DFT results

LaYRu4Sb4 (space group C2/m) / PBE / average Sb-site bond length (5 nearest neighbors) 2.644 Å